* monoclinic gold aluminum sulfide (AuAlS₂) (P2/c), (1 1 0)-oriented surface, 9.4 Å film: optPBE-vdW CBM depth below vacuum 4.93 eV